First-principles data

Crystal & Space group & System & Method & Volume per atom [Å3/atom] \\
\hline
GeSi & P63/mmc & - & GGA-PBE & 18.3 \\
WNbIr2O8 & Pmmm & - & MACE-MPA-0 (machine-learned potential) & 11.7 \\
As2PPd4SbSr2 & P4mm & +2.4% (100) biaxial strain & PET-MAD-S 1.6 (machine-learned potential) & 20.8 \\
Co6Ga2Mn3Si & P-3m1 & - & MACE-MPA-0 (machine-learned potential) & 11.6 \\